PET-OMat-S+D3(BJ) (machine-learned potential) gives rhombohedral tungsten disulfide (applied [11-20]–[1-100] shear of +2.4%) a lowest zone-centre optic mode frequency (negative when imaginary) of 291.1 cm-1.
r2SCAN predicts that B<sub>2</sub>BiKO<sub>6</sub> in R-3, No. 148 (lattice parameters set to KB<sub>2</sub>SbO<sub>6</sub> values) has a lowest zone-centre optic mode frequency (negative when imaginary) of 116.7 cm-1, a mean clamped-ion dielectric constant of 3.418, a long-wavelength index of refraction (isotropic average) of 1.849 and a linear birefringence (e-ray index minus o-ray index) of -0.336.